First-principles data

1. tetragonal AlBN$_2$ [No. 115], [100]–[001] shear strain: +1.2%: LDA energy relative to the unstrained cell 0.783 meV/atom, shear stress 2.642 GPa
2. AlN, +1% strain along the [1$\bar{1}$00] axis, no transverse cell relaxation: PET-OMAD-S (machine-learned potential) energy relative to the unstrained cell 1.185 meV/atom, uniaxial stress, positive in tension 3.615 GPa
3. orthorhombic W$_3$Ta$_2$ [No. 69], +2.4% biaxial strain parallel to (010), zero out-of-plane strain: SevenNet-0 (machine-learned potential) energy relative to the unstrained cell 29.44 meV/atom, mean in-plane stress, positive in tension 10.99 GPa
4. orthorhombic Pb$_2$Cs$_2$Cl$_3$IBr$_2$ [No. 25], (001)-plane biaxial strain: +1%: PET-MAD-S 1.6 (machine-learned potential) energy relative to the unstrained cell 1.098 meV/atom, mean in-plane stress, positive in tension 0.429 GPa
5. orthorhombic SnSi$_2$CGe$_2$ [No. 44], [001]–[100] shear strain: +1.5%: SevenNet-l3i5 (machine-learned potential) (remark: doubtful: it relaxed to a cell whose proportions differ from the given one's by over 8%) energy relative to the unstrained cell 0.498 meV/atom, shear stress 0.536 GPa
6. rhombohedral GaIn$_6$Sb$_7$ [No. 160], (0001)-plane biaxial strain: -0.8%: PBE energy relative to the unstrained cell 1.187 meV/atom, mean in-plane stress, positive in tension -0.671 GPa
7. orthorhombic TaScB$_2$ [No. 31], -1.5% strain applied along the [010] axis: PET-MAD-S 1.6 (machine-learned potential) energy relative to the unstrained cell 2.859 meV/atom, uniaxial stress, positive in tension -5.162 GPa
8. rhombohedral NiCo$_3$GeSi$_3$ [No. 146], (0001)-plane biaxial strain: -2%: PBEsol (remark: doubtful) energy relative to the unstrained cell 11.40 meV/atom
9. monoclinic Al$_4$Ga$_2$As$_3$Sb$_3$ [No. 8], (100)-plane biaxial strain: -1.5%: PET-OMAD-S (machine-learned potential) energy relative to the unstrained cell 3.090 meV/atom, mean in-plane stress, positive in tension -1.303 GPa
10. KNO3 phase IV [Pnma], +2% biaxial strain in the (001) plane: PET-OMAD-S (machine-learned potential) energy relative to the unstrained cell 1.056 meV/atom, mean in-plane stress, positive in tension 0.519 GPa
11. monoclinic SnAl$_2$Ga$_2$O$_8$ [No. 12], (001)-plane biaxial strain: +2%: SevenNet-0 (machine-learned potential) energy relative to the unstrained cell 8.092 meV/atom, mean in-plane stress, positive in tension 5.667 GPa
12. Sr2Ag5Zn5 [P6mm], +1.5% biaxial strain in the (0001) plane, other dimensions held: PET-OMat-S (machine-learned potential) energy relative to the unstrained cell 3.404 meV/atom, mean in-plane stress, positive in tension 1.675 GPa
13. orthorhombic Pt$_2$VSi$_3$ [No. 26], (001)-plane biaxial strain: +2.4%: PET-OMAD-S (machine-learned potential) energy relative to the unstrained cell 17.43 meV/atom, mean in-plane stress, positive in tension 7.942 GPa
14. hexagonal Cd$_2$MgS$_3$ [No. 186], (10$\bar{1}$0)-plane biaxial strain: +2%: PET-MAD-S 1.6 (machine-learned potential) energy relative to the unstrained cell 4.727 meV/atom, mean in-plane stress, positive in tension 1.566 GPa
15. trigonal W$_3$TaTi$_2$ [No. 156], (0001)-plane biaxial strain: -0.8%: EAM (force field) energy relative to the unstrained cell 2.567 meV/atom, mean in-plane stress, positive in tension -3.061 GPa
16. w-BN [No. 186], +3% strain applied along the [0001] axis: r2SCAN energy relative to the unstrained cell 16.14 meV/atom, uniaxial stress, positive in tension 28.04 GPa
17. tetragonal GeSiS$_4$ [No. 82], +1.2% strain applied along the [110] axis: MACE-MPA-0+D3(BJ) (machine-learned potential) energy relative to the unstrained cell 0.310 meV/atom, uniaxial stress, positive in tension 0.359 GPa
18. dhcp Al [No. 194], (0001)-plane biaxial strain: +3%: EAM (force field) energy relative to the unstrained cell 9.551 meV/atom, mean in-plane stress, positive in tension 3.049 GPa
19. scheelite-type WSrO$_4$, +3.6% strain along the [001] axis, no transverse cell relaxation: PET-MAD-S 1.6 (machine-learned potential) energy relative to the unstrained cell 5.877 meV/atom, uniaxial stress, positive in tension 3.471 GPa
20. MnFeC2O6 [R-3], +3% biaxial strain in the (0001) plane: PET-OMat-S (machine-learned potential) energy relative to the unstrained cell 11.97 meV/atom, mean in-plane stress, positive in tension 5.835 GPa
21. NaNbCl6, sheet, +1.5% biaxial strain in its plane: PBEsol energy relative to the unstrained cell 0.514 meV/atom, mean in-plane stress, positive in tension 0.179 N/m
22. monoclinic In$_2$GeSiO$_7$ [No. 8], +3.6% biaxial strain parallel to (001), zero out-of-plane strain: SevenNet-l3i5 (machine-learned potential) energy relative to the unstrained cell 28.35 meV/atom, mean in-plane stress, positive in tension 9.107 GPa
23. PtHfSSe$_3$, nanosheet, biaxial in-plane strain ε = +2%: PBEsol energy relative to the unstrained cell 7.471 meV/atom, mean in-plane stress, positive in tension 1.624 N/m
24. Heusler AlFe$_2$V, (110)-plane biaxial strain: -1%: PBE energy relative to the unstrained cell 3.563 meV/atom, mean in-plane stress, positive in tension -4.764 GPa